Calculated properties

Formula; Space group; Method; Result
tetragonal CrFe2Pt9; P4/mmm; r²SCAN; "mean Bader basin volume (Cr) 9.6 Å³; mean Bader basin volume (Fe) 9.5 Å³; mean Bader basin volume (Pt) 16.5 Å³"
Ba2Cu2FeF12; P-1; r2SCAN+U; "mean Bader basin volume (Ba) 23.3 Å³; mean Bader basin volume (Cu) 7.7 Å³; mean Bader basin volume (Fe) 7.1 Å³; mean Bader basin volume (F) 13.1 Å³"
tetragonal Sc4BBi2; I4/mmm; r²SCAN; "mean Bader basin volume (Sc) 12.7 Å³; mean Bader basin volume (B) 19.8 Å³; mean Bader basin volume (Bi) 44.9 Å³"
monoclinic Ba3Cu17AgP6; C2/m; r²SCAN; "mean Bader basin volume (Ba) 26.0 Å³; mean Bader basin volume (Cu) 12.4 Å³; mean Bader basin volume (Ag) 17.8 Å³; mean Bader basin volume (P) 22.1 Å³"
Mn2Pt9Sb; P4/mmm; r²SCAN; "mean Bader basin volume (Mn) 9.6 Å³; mean Bader basin volume (Pt) 16.9 Å³; mean Bader basin volume (Sb) 15.0 Å³"
cubic Sc11Ir4; Fm-3m; r²SCAN; "mean Bader basin volume (Sc) 12.4 Å³; mean Bader basin volume (Ir) 40.1 Å³"
hexagonal Sc3PtAu2In3; P-62m; r²SCAN; "mean Bader basin volume (Sc) 11.7 Å³; mean Bader basin volume (Pt) 24.8 Å³; mean Bader basin volume (Au) 28.8 Å³; mean Bader basin volume (In) 20.9 Å³"
Fe3RuRh12; P4/mmm; r²SCAN; "mean Bader basin volume (Fe) 9.9 Å³; mean Bader basin volume (Ru) 13.3 Å³; mean Bader basin volume (Rh) 14.4 Å³"